{"formula": "H2O2 adsorbed on the clean Ni(111) surface", "case": "molecularly adsorbed at 1.20 per nm²", "xc": "rev-vdW-DF2", "remark": "at best metastable, as a reacted form is lower in r2SCAN+rVV10", "shortest O-Ni bond length between adsorbate and surface [Å]": 2.06}